DFT results

Within r2SCAN, the O vacancy complexed with a substitutional In impurity at the Hf site in monoclinic HfO₂ is found to have a metastable transition level ε(+1/0) measured from the VBM of 2.96 eV and a metastable acceptor ionization energy (0/-1) of 2.53 eV.